First-principles data

An O atom (bonded to 2 Ga and 1 Zn at 1.84 to 2.01 Å) in amorphous multicomponent oxide with In, Ga and Zn cations in a mole ratio of 1:3:6 (defect-free, quenched sample 1) was studied in HSE06 on r2SCAN geometries (remark: such values missed their lab check; a learned potential made the glass), where its NQCC C_Q for ¹⁷O equals 5.26 MHz.